According to HISS, the (100) surface of Ti2PtNi2 (P4/mbm) (13.4 Å film) has a calculated VBM–CBM gap of 0.00 eV.

At the rVV10 level, a sheet of 1T'-WTe2 (P21/m) (4 layers) shows a calculated VBM–CBM gap of 0.00 eV. As measured, WTe2 (1T', 6-layer polytype) has a band gap of 0.06 eV (quantum spin Hall monolayer on bilayer graphene/6H-SiC, ARPES).

According to HSE06, Mg₂TiGeN₄ (Pmn2₁, no. 31) has a D_calc of 3.897 g cm⁻³, an average distance from each atom to its closest neighbor of 1.916 Å, a lattice parameter a of 6.484 Å, a unit-cell parameter b of 5.754 Å, a lattice constant c of 5.142 Å and an average distance from Ge to its 4 nearest neighbors of 1.869 Å.

According to HSE06, Cr2AgS4 (C2/m) has an electronic density of states near the Fermi level (within about 0.2 eV) of 0.261 states/eV per atom, a spin polarization near the Fermi level of 62.53 % and a maximum atom-resolved spin moment of 2.838 μ_B.